Simulation summary

With ωB97X-D3(BJ), we obtain for gaseous SnMe2(NH2)2⁻ (doublet, anion of: diamidodimethyltin) (remark: the ion is at best metastable) a centre-to-ligand Sn–C distance of 2.173 Å, a centre-to-ligand Sn–N distance of 2.201 Å, a C–Sn–C angle of 104 °, a ∠C–Sn–N of 95 ° and a N–Sn–N angle of 164 °. With ωB97X-D3(BJ), we obtain for gaseous SnMe3(NEt2)⁺ (doublet, cation of: (diethylamido)trimethyltin) a centre-to-ligand Sn–C distance of 2.111 Å, a Sn–N interatomic distance of 2.184 Å, a θ_min(C–Sn–C) of 116 °, a widest angle at tin between two Sn–C bonds of 118 °, a θ_min(C–Sn–N) of 100 ° and a maximum C-Sn-N angle of 102 °. With ωB97X-D3(BJ), we obtain for gaseous SnMeBr2⁻ (singlet, anion of: dibromo(methyl)tin) a Sn–C interatomic distance of 2.194 Å, a centre-to-ligand Sn–Br distance of 2.632 Å, a Br–Sn–Br angle of 98 ° and a ∠Br–Sn–C of 92 °. Calculations on gaseous SnMe2⁺ (doublet, cation of: dimethyltin) with ωB97X-D3(BJ) yield a centre-to-ligand Sn–C distance of 2.133 Å and a C–Sn–C angle of 118 °.